crystal; case; functional; remark; core-level F 1s binding energy (from the vacuum level of the adsorbate-free surface, calibrated to one measured line) [eV]
bare a-InGaZnO4 surface; F atom (bonded to Mo, and to Ga of the surface) of intact adsorbed MoF6, coverage = 0.86/nm2; HSE06 ΔSCF on r2SCAN+rVV10 geometries; "its lab check passed, but had no case like this; one small patch, and a learned potential made the glass; partly dissociated, with a bond stretched by over 18%; a bond of the surface opens"; 691.36